A vacant Si site in beta-Si$_{3}$N$_{4}$ (charge -3, spin 1/2, about Cs symmetry, nucleus: N with 3 Si at 1.72 to 1.78 Å, 2.83 Å from the atom with the most spin) was studied in HSE06, where its principal ¹⁴N hyperfine value (smallest in size) equals 2.80 MHz, its principal ¹⁴N hyperfine value (middle in size) equals 2.88 MHz, its principal ¹⁴N hyperfine value (largest in size) equals 5.29 MHz and its core-polarization part of the isotropic ¹⁴N hyperfine coupling equals -0.60 MHz.